CuNpF₆ (space group #2) / r2SCAN+U / net magnetic moment μ 0.2 μB per atom
Ni3S2 (space group P-421m) / r2SCAN / net magnetic moment μ 0.1 μB per atom
Cu(BF4)2 (space group C2/m) / r2SCAN+rVV10 / net magnetic moment μ 0.0 μB per atom
Sr₂LaPd (space group #63) / r2SCAN / net magnetic moment μ 0.2 μB per atom